Computed values

With HSE06 on r²SCAN geometries, we obtain for interstitial Ni at the As core of the 60° perfect dislocation in GaAs (No. 216) (Burgers vector 1/2⟨110⟩, line along ⟨110⟩, glide plane (111), core structure: glide set, with a 5/7 ring and a single period, one defect per 16.0 Å of line) (remark: not checked against measurements) an equilibrium charge state q at the dislocation core for EF = E_VBM + Eg/2 of 0.00 e, a stable q (bulk site, EF − EV = Eg/2) of 0.00 e, an ε(+1/0) − E_VBM,bulk at the core of 0.68 eV and an ε(+1/0) − E_VBM in the bulk of 0.60 eV.

With r²SCAN+rVV10, we obtain for zinc blende Al0.67Sc0.33N with Si on 2.08% of the cation sites and C on 2.08% of the anion sites (stress-free, one quasi-random Al31Sc16SiCN47 cell) an effective number of nearest neighbors of N of 3.8, an average bond length of N of 1.947 Å, an effective number of nearest neighbors of C of 3.8 and an average bond length of C of 1.935 Å.

Calculations on the band of the antisymmetric C-H stretch of CH3 bonded to Ru and Si (2 modes per cell) at the reacting site before the step Cl* + SiMe3* → SiMe3Cl (earlier: SiMe3Cl dissociates at its bond to Cl) on bare Ru(0001) (1.0 nm² cell) with rev-vdW-DF2 (remark: not checked against measurements) yield an out-of-plane IR intensity per cell of 0.2 km/mol.

Calculations on a T-phase (P4mm) PbZr0.5Ti0.5O3 (001) layer between two grounded Cr (001) contacts (17 cation planes thick, ending in PbO, ordered alloy, bcc Cr strained to fit the film, abrupt single-domain model, planes counted from the interface that the polarization points away from) with r²SCAN+rVV10 (remark: not checked against measurements) yield a PDOS of cation plane 1 at the Fermi level of 0.22 per eV per cation, a PDOS of cation plane 2 at the Fermi level of 0.074 per eV per cation, a PDOS of cation plane 3 at the Fermi level of 0.024 per eV per cation, a PDOS of cation plane 4 at the Fermi level of 0.0054 per eV per cation, a PDOS of cation plane 5 at the Fermi level of 0.0031 per eV per cation and a PDOS of cation plane 6 at the Fermi level of 0.00047 per eV per cation.